First-principles data

LiNbO3-type magnesium metasilicate, uniaxial [0001] strain of -1.5% by DFT (PBEsol) => elastic strain energy 1.782 meV atom⁻¹, tension-positive uniaxial stress -4.573 GPa
GaSe (C2/m) by LDA (VWN) => conduction-band effective mass 0.27 m_e [experimental value: GaSe (phase not stated): electron mass = 1.6 m_e (along c)]
hcp iron, +0.75% equibiaxial strain in (10-10) by DFT (PBE) (remark: doubtful) => unit cell dimension c 3.914 Å, ρ 9.025 g/cm^3, average nearest-neighbour interatomic distance 2.417 Å, shortest Fe–neighbor distance in the first coordination shell 2.417 Å, longest Fe–neighbour distance in the first coordination sphere 2.477 Å, relative change in the (10-10) interplanar spacing -0.439 % [experimental value: unstrained Fe (α, Im-3m): density = 7.87 g/cm³]
GaCu<sub>3</sub> (Pmmm) by MACE-MPA-0 (machine-learned potential) => average volume per atom 13 A^3/atom